DFT results

formula & system & theory & energy change on structural relaxation of the anion after vertical electron attachment [eV] \\
\hline
gaseous CrO2H(NMe2) & name: (dimethylamido)hydridodioxochromium & ωB97M-V//ωB97X-D3(BJ) & -0.50 \\
gaseous Ta(CH2SiMe3)Cl4 & name: tetrachloro(trimethylsilylmethyl)tantalum & ωB97M-V//ωB97X-D3(BJ) & -0.28 \\